Computed values

BaAg2SnTe4 (I222) / HSEsol / theoretical E_g (direct): 0.11 eV / density: 6.15 g/cm³ / E_compound − E_competing phases: 17 meV atom⁻¹
Cs2LiLuCl6 (Fm-3m) / r²SCAN / magnetization M: 0.00 μ_B/atom